compound & symmetry & system & method & remark & result \\
\hline
initially clean Pd(110) after adsorption of 2.3 Cl atoms per nm² & - & cell area 0.86 nm² & RPBE//r²SCAN+rVV10 & its electronic state is in doubt; r2SCAN+rVV10 missed its lab check on level shifts; r2SCAN+rVV10's magnetism here may be an artefact & work function 5.23 eV; change in work function from the unmodified surface 0.67 eV \\
pristine Ni(100) surface & - & cell area 0.96 nm² & RPBE//r²SCAN+rVV10 & - & work function 4.78 eV \\
initially bare Mo(110), after adsorbing 4.8 S per nm² & - & 0.84 nm² cell & RPBE//r²SCAN+rVV10 & r2SCAN+rVV10 missed its lab check on level shifts & work function 4.87 eV; change in work function from the unmodified surface 0.49 eV \\
gold & #225 & substrate-free layer, 0.73 nm thick, parallel to the (110) plane, thickness of 5 atomic planes & PBEsol on rescaled r²SCAN geometries & this method missed its lab check on elements' work functions & work function 5.08 eV \\
zirconium nitride & #225 & substrate-free layer, 0.46 nm thick, parallel to the (100) plane, thickness of 2 atomic planes & RPBE on rescaled r²SCAN geometries & this method missed its lab check on elements' work functions & work function 2.40 eV \\
C adlayer on the Al-terminated NiAl(100) surface & - & A = 1.0 nm² & rev-vdW-DF2 & - & work function (1.0 per nm²) 4.24 eV; mean Bader charge per adsorbate (1.0 per nm²) -2.65 e; work function (4.0 per nm²) 4.18 eV; mean Bader charge per adsorbate (4.0 per nm²) -2.60 e; work function (6.0 per nm²) 4.25 eV; mean Bader charge per adsorbate (6.0 per nm²) -2.61 e \\
Cr adatom on suspended graphene with a V$_{4}$ vacancy (a C atom plus its three nearest neighbours) & - & adatom at its adsorption site, supercell with 68 sheet atoms & r²SCAN+rVV10 & - & work function (on the atom's side) 4.56 eV \\
SiF adlayer on the Si/Ti-terminated C54-TiSi$_{2}$(131) surface (a < b < c) & - & A = 1.11 nm² & rev-vdW-DF2 & - & work function (14.5 per nm²) 6.80 eV; mean Bader charge per adsorbate (14.5 per nm²) -0.12 e; work function (16.3 per nm²) 7.06 eV; mean Bader charge per adsorbate (16.3 per nm²) -0.12 e \\
nickel monosilicide & #62 & substrate-free layer, 1.28 nm thick, parallel to the (100) plane, 20 atomic layers, Si termination top and bottom, bulk-truncated d$_{12}$(Si–Ni) = 0.87 Å & RPBE on rescaled r²SCAN geometries & this method missed its lab check on elements' work functions & work function 4.74 eV \\
rhodium metal & #225 & free-standing wire, 0.43 nm across and running along [111],, 7 atoms in one repeat length & PBEsol on rescaled r²SCAN geometries & this method missed its lab check on elements' work functions & work function 4.05 eV \\
cobalt film strained to the in-plane lattice constant of bare cubic TaN(100) & - & 2 atomic layers thick & r²SCAN+rVV10 & includes a change of the substrate itself; a soft, vacancy-free slab, unlike the real crystal; the slab's layers can slide, which moves energies by 0.2 eV & work function 4.47 eV; shortest distance from the first layer to substrate N 2.06 Å; Bader charge per atom of the first layer -0.15 e; magnitude of the top layer's Hirshfeld spin moment per atom 2.14 μB; top layer's d-band centre relative to the Fermi level -1.98 eV \\
pseudomorphic Cu/Pd(111) & - & 2 atomic layers thick & r²SCAN+rVV10 & the program warned about an electronic state; the slab's magnetism may be an artefact & work function 4.54 eV; shortest distance from the first layer to substrate Pd 2.60 Å; Bader charge per atom of the first layer 0.15 e; magnitude of the top layer's Hirshfeld spin moment per atom 0.00 μB; top layer's d-band centre relative to the Fermi level -2.29 eV \\
scandium trialuminide & #221 & substrate-free layer, 1.18 nm thick, parallel to the (111) plane, thickness of 5 atomic planes & PBEsol on rescaled r²SCAN geometries & this method missed its lab check on elements' work functions & work function 4.30 eV \\
one Bi atom on suspended graphene with a H-saturated double vacancy, each of its 4 edge atoms bearing one H & - & adatom at its adsorption site, supercell with 74 sheet atoms & r²SCAN+rVV10 & - & work function (on the atom's side) 4.00 eV \\
an adlayer of CO on W(110) & - & 1.14 nm² cell & rev-vdW-DF2 & - & work function (14.1 per nm²) 7.14 eV; mean Bader charge per adsorbate (14.1 per nm²) -0.39 e \\
cobalt disilicide & #225 & substrate-free layer, 0.75 nm thick, parallel to the (110) plane, slab of 4 atomic layers, ordered N adlayer (5 atoms/nm²) on the top surface & RPBE on rescaled r²SCAN geometries & this method missed its lab check on elements' work functions & work function (mean of the top and bottom faces) 5.05 eV \\
initially bare Ru(0001), after adsorbing 5.3 H per nm² & - & 0.76 nm² cell & rev-vdW-DF2//r²SCAN+rVV10 & r2SCAN+rVV10 missed its lab check on level shifts & work function 5.26 eV; change in work function from the unmodified surface 0.02 eV \\
an adlayer of NH2 on Pt(111) & - & 1.29 nm² cell & rev-vdW-DF2 & - & work function (11.7 per nm²) 3.89 eV; mean Bader charge per adsorbate (11.7 per nm²) -0.23 e \\
IrAl & #221 & free-standing wire, 0.48 nm across and running along [100],, wire stoichiometry Al$_{2}$Ir$_{2}$, 4 atoms in the 1D unit cell & DFT (r2SCAN) & this method missed its lab check on elements' work functions; magnetic here, unlike the bulk, perhaps spuriously & work function 4.19 eV \\
initially clean Ag(100) after adsorption of 18.1 Cl atoms per nm² & - & cell area 1.33 nm² & rev-vdW-DF2//r²SCAN+rVV10 & a rebuilt layer, which a real surface needn't reach; r2SCAN+rVV10 missed its lab check on level shifts & work function 6.43 eV; change in work function from the unmodified surface 1.90 eV \\
pseudomorphic Cu on bare TiN(100) & - & 1 monolayer & r²SCAN+rVV10 & - & work function 5.01 eV; shortest distance from the first layer to substrate N 1.95 Å; Bader charge per atom of the first layer -0.02 e; magnitude of the top layer's Hirshfeld spin moment per atom 0.00 μB; top layer's d-band centre relative to the Fermi level -2.34 eV \\
pseudomorphic Ni on bare TiN(100) & - & 1 monolayer & r²SCAN+rVV10 & - & work function 4.46 eV; shortest distance from the first layer to substrate N 1.87 Å; Bader charge per atom of the first layer -0.06 e; magnitude of the top layer's Hirshfeld spin moment per atom 0.92 μB; top layer's d-band centre relative to the Fermi level -1.69 eV \\
N(CH$_{3}$)$_{2}$/γ-TiAl(110) (Al-terminated) & - & A = 1.37 nm² & rev-vdW-DF2 & - & work function (5.1 per nm²) 3.53 eV; mean Bader charge per adsorbate (5.1 per nm²) -0.87 e; work function (5.8 per nm²) 3.56 eV; mean Bader charge per adsorbate (5.8 per nm²) -0.85 e \\
titanium nitride & #225 & free-standing wire, 0.83 nm across and running along [100],, wire stoichiometry Ti$_{12}$N$_{12}$, 24 atoms in the 1D unit cell & RPBE on rescaled r²SCAN geometries & this method missed its lab check on elements' work functions & work function 2.64 eV \\